{"formula": "clean Ta(110) surface", "case": "O atom (bonded to 3 Ta of the surface) of reacted CO2 (split into CO (on Ta) and O (on Ta)), adsorbed at an areal density of 0.81/nm²", "xc": "r²SCAN+rVV10", "remark": "other products may be lower", "distance from O to the nearest surface Ta atom [Å]": 2.04, "largest O(adsorbate)–Ta(surface) bond distance [Å]": 2.09, "height relative to the topmost heavy atom of the surface before adsorption [Å]": 1.2}